Computed values

formula  symmetry  case  method  remark  result  experiment
low-density a-InGaZnO4 (ρ = 4.75 g/cm³)  -  Zn atom (neighbours O at 1.91, 1.94, 2.02 and 2.12 Å; nearest metal Ga at 2.81 Å; 6.9 Å from the defect) at an O vacancy holding one H (charge 0; as H on metal; the missing O was bonded to 1 Ga and 2 Zn; nearest metals Ga at 1.7 Å, Zn at 2.8 Å, Zn at 2.8 Å, In at 3.0 Å and In at 3.6 Å)  LAK on r2SCAN geometries  a learned potential made the glass; this form is never the stable one in HSE06  net s spin on the atom (in its PAW sphere) 0.004 electrons; net p spin on the atom (in its PAW sphere) 0.004 electrons; net d spin on the atom (in its PAW sphere) 0.004 electrons  -
amorphous In-Zn oxide (In:Zn = 1:1)  -  Zn atom (neighbours O at 1.91, 1.93 and 2.00 Å; nearest metal Zn at 2.78 Å; 2.27 Å from the defect) at an O vacancy holding one H (charge 0; as H on metal; the missing O was bonded to 1 In and 2 Zn; nearest metals Zn at 1.6 Å, In at 2.1 Å, Zn at 2.3 Å, In at 2.9 Å and Zn at 3.4 Å)  HSE06 on r2SCAN geometries  not checked against measurements; a learned potential made the glass; the isotropic part lacks core polarization; this form is never the stable one in HSE06  isotropic ⁶⁷Zn hyperfine coupling 102 MHz; principal ⁶⁷Zn hyperfine value (smallest in size) 93.0 MHz; principal ⁶⁷Zn hyperfine value (middle in size) 96.0 MHz; principal ⁶⁷Zn hyperfine value (largest in size) 117 MHz  -
Ni(dmap)2 adsorbed on Al/Ni-terminated NiAl(110) precovered with 1.2 dmap per nm²  -  1.64 nm² cell, dmap: 1-dimethylamino-2-propoxide  optB88-vdW//rev-vdW-DF2  the same calculation in rev-vdW-DF2 missed its lab check on clean surfaces; the layer has a lower arrangement that the search missed; the search may have missed a lower arrangement of the layer  adsorption energy (negative if bound) -2.06 eV; change in adsorption energy from the clean surface (positive if weaker) 0.27 eV  -
gaseous GaCl2(SMe)  -  name: dichloro(methanethiolato)gallium  binary-encounter-Bethe (BEB) theory on Hartree-Fock orbitals with an ωB97M-V threshold  this method missed its lab check  peak total electron-impact ionization cross section 14.8 Å²  -
surface reaction SiF2(a) → SiF(a) + F(a) on the Si termination of HfSi(210) (unit cell axes b < c < a)  -  -  r2SCAN+rVV10//rev-vdW-DF2  the same calculation in rev-vdW-DF2 missed its lab check  activation barrier from the adsorbed reactant 0.32 eV; energy of the transition state relative to the gas-phase reactant -1.91 eV  -
bare bixbyite In2O3(111)  -  band of the antisymmetric In-O stretch of O bonded to Hf and three In (mixed with the In-O stretch of O bonded to Hf and two In; one mode per cell) at the reacting site after the step HfCl4 → HfCl3* + Cl*, 1.8 nm² cell  PBEsol  not checked against measurements; the product may have lower forms; less sure, as it couples to atoms that were held  infrared intensity (per cell, field normal to the surface) 6.4 km/mol  -
ferroelectric o-phase (Pca21) Hf0.5Zr0.5O2 (001) layer between two grounded Nb (110) contacts  -  8 cation planes thick, ordered alloy, bcc Nb strained to fit the film, abrupt single-domain model, polarization counted from cubic fluorite, polarized from bottom to top, with one O moved from the film's outermost layer into the electrode at the bottom interface, one per 79 Å², neutral cell  RPBE on r2SCAN+rVV10 geometries  the same calculation in r2SCAN+rVV10 missed its lab check  energy to move that O into the electrode 1.37 eV  -
surface reaction TiF4* + SiI3* → TiF3* + SiFI3* on the Si-terminated C49-TiSi2(021) surface (axes a < c < b)  -  -  harmonic transition-state theory on RPBE//rev-vdW-DF2  the surface itself rearranges; an adsorbate has partly split; further bonds break past the saddle  log10 of the forward rate constant in s⁻¹ (400 °C, per site at unit coverages) 9.1  -
reaction Ru(tmm)* → Ru(CH2C(CH)CH2)* + H* on Al/Ru-terminated RuAl(110)  -  tmm: trimethylenemethane  RPBE//rev-vdW-DF2  this method puts whole depositions too far uphill  reaction energy (each species adsorbed separately) -0.13 eV  -
Si nitride Si-N bond cleavage by HF2⁻ (SiF3-N(SiH3)2 cluster, aqueous phase)  -  6 added explicit waters, c(etchant) = 1 mol/L, along the associative path  ωB97M-V/SMD//B3LYP-D4  this method missed its lab check  electronic energy of the reactant complex relative to the separated reactants -20.2 kJ/mol; electronic energy of the first intermediate relative to the separated reactants (adduct) -80.7 kJ/mol; electronic energy of the second transition state relative to the separated reactants (Si-F forms and H transfer) -49.6 kJ/mol; electronic energy of the second intermediate relative to the separated reactants (adduct) -99.5 kJ/mol; electronic energy of the third transition state relative to the separated reactants (2 H transfers) -71.3 kJ/mol; electronic energy of the third intermediate relative to the separated reactants (adduct) -136.3 kJ/mol  -
clean Ru(0001) surface  -  O atom (bonded to C and Ru; O-C 1.27 Å, O-Ru 2.05 Å) of intact adsorbed Ru(acac)3, surface coverage 0.63 nm⁻²  r2SCAN on r2SCAN+rVV10 geometries  partly dissociated, with a bond stretched by over 18%  Bader charge of O (ground state) -1.11 e  -
Si (elemental silicon)  Fd-3m, cubic  interstitial Ar at the Frank partial of interstitial type, Burgers vector 1/3⟨111⟩, line along ⟨110⟩, fault plane (111), core structure: 5/7 ring, with every atom fourfold, one defect per 15.4 Å of line  r2SCAN  -  distance from Ar to its nearest atom (in the bulk, charge 0) 2.55 Å; Löwdin charge of Ar (in the bulk, charge 0) 0.30 e; relaxation volume (in the bulk, charge 0) 25.0 Å³  -
A-lanthanum(III) oxide  -  H–Si complex (H_i–Si_La), charge 0, Cs symmetry, atom: the defect's H, with 5 La and 7 O as neighbours  r2SCAN  -  on-site force constant (stiffest axis, with all other atoms held) 4.43 eV/Å²; on-site force constant (middle axis, with all other atoms held) 2.93 eV/Å²; on-site force constant (softest axis, with all other atoms held) 2.19 eV/Å²; harmonic zero-point energy with H less that with D 49 meV  -
gas-phase ligand exchange PtH2(MeCp)(CH3) + BH3 → PtH3(MeCp) + BH2CH3  -  -  PBE0-D3(BJ)//ωB97X-D3(BJ)  not checked against measurements  activation enthalpy at 298 K (from separated reactants, singlet path) 47.3 kJ/mol  -
Cl on Co sites at the coincidence-matched Ru(0001)/B20 CoSi(001) interface  -  solute coverage 1 atom per 0.96 nm², 5:15 coincidence cell, 11.6° rotation, Ru strained 2.5% and -1.4%  r2SCAN  not checked against measurements; an idealized interface, with no sites tried inside the Ru; r2SCAN probably overstates its magnetism; may not be fully relaxed; the host has moments that may be an artifact; the interface was relaxed in a higher electronic state; the conductor would break within itself first  free-surface segregation energy from a substitutional site in bulk CoSi (negative if bound) (solute on the Ru fracture surface) -8.10 eV  -
diffusion of the pair of substitutional P and a vacancy on Ni sites along the (110) twin boundary in MnP-type NiSi  -  -  r2SCAN  not checked against measurements; the defect's lowest form includes an antisite, and might come apart  segregation energy from the same defect in bulk NiSi (negative if bound) -0.87 eV  -
SiC (carborundum)  F-43m, cubic  N on Si's site at the Si core of the Lomer edge dislocation, Burgers vector 1/2⟨110⟩, line along ⟨110⟩, glide plane (001), core structure: 5/7 ring, one defect per 12.3 Å of line  r2SCAN  the crystal between the cell's cores is strongly sheared  distance from N to its nearest atom (at the core, charge +1) 1.59 Å; Löwdin charge of N (at the core, charge +1) -0.14 e; distance of its best site from the core's centre (charge +1) 2.6 Å; excess Voronoi volume of its best site in the clean core (charge +1) 13.5 %  -
wurtzite AlN alloyed with Ca and Zr at 8.33% and 8.33% of the cation sites, respectively  -  (0001) film with εxx = εyy = +2% in the film plane, one Al40Ca4Zr4N48 SQS supercell, all dipoles reversed together via the layered hexagonal structure  PBEsol  the same calculation in r2SCAN+rVV10 missed its lab check; real films switch at far lower fields  intrinsic coercive field from the path's steepest slope (forward) 20.0 MV/cm; intrinsic coercive field from the path's steepest slope (backward) 19.2 MV/cm  -
Co (cobalt metal)  P6_3/mmc, hexagonal  (2-1-10) slab, miscut from (10-10), no reconstruction, short first interlayer spacing on the terrace, second-lowest-energy step-edge termination (PBEsol), minimum coordination number 5 at Co  PBEsol  not checked against measurements  surface energy 3.39 J/m2  Co (Fm-3m): mean surface energy 2.282 J/m² (high temperature, near melting point)
InP(110) (bare)  -  band of the antisymmetric N-C stretch of CH3 bonded to N (one mode per cell) at the reacting site after the step SiMe3(NMe2) → SiMe3* + NMe2*, 1.5 nm² surface cell  PBEsol  not checked against measurements; the product may have lower forms  infrared intensity (per cell, field normal to the surface) 2.5 km/mol  -
amorphous In-Ga-O with In:Ga = 2:1  -  In atom (neighbours O at 2.12, 2.18, 2.19, 2.24 and 2.37 Å; H at 1.79 Å; nearest metal In at 3.20 Å; 1.79 Å from the defect) at an O vacancy holding one H (charge -1; as H on metal; the missing O was bonded to 2 In and 1 Ga; nearest metals Ga at 1.6 Å, In at 1.9 Å, In at 2.4 Å, In at 3.1 Å and Ga at 3.1 Å)  r2SCAN  such values missed their lab check, which had only other elements; a learned potential made the glass; metals trap two of the electrons, and in HSE06 such forms are almost never as stable as charge +1  quadrupole coupling C_Q of ¹¹⁵In -242 MHz; field-gradient asymmetry η 0.42  -
Ho-doped m-Hf0.5Zr0.5O2 (P21/c), 12.5 cat% Ho, with 3.12% compensating O vacancies  -  stress-free, Hf14Zr14Ho4O62 SQS supercell, one configuration  LDA  not checked against measurements  shortest edge of the pseudocubic cell 5.116 Å; middle edge of the pseudocubic cell 5.169 Å; longest edge of the pseudocubic cell 5.262 Å  -
PtAl  P2_13, cubic  free-standing 0.73 nm thick (100) film, 6-atomic-layer slab, both surfaces Al/Pt-terminated and cut 0.92 Å above the next Al/Pt layer, ordered H adlayer on the top surface at 4.2 atoms/nm²  r2SCAN  not checked against measurements  adsorption energy per H atom (against ½ H2, negative if bound, without zero-point energy) -0.29 eV  -
free-standing 1H-WSe2 monolayer with one top-face Se monovacancy and a single He atom on the sheet  -  -  transition-state theory on r2SCAN+rVV10  not checked against measurements; rough, by a factor of ten or more; no tunnelling  log10 of the rate of crossing the barrier through the sheet in s⁻¹ (per opening, from the gas at 1 bar, 25 °C) -80.7; log10 of the prefactor for crossing the barrier through the sheet in s⁻¹ (per opening, from the gas at 1 bar, 25 °C) 5.5; log10 of the rate of crossing the barrier through the sheet in s⁻¹ (per opening, from the gas at 1 bar, 400 °C) -32.1; log10 of the prefactor for crossing the barrier through the sheet in s⁻¹ (per opening, from the gas at 1 bar, 400 °C) 6.1  -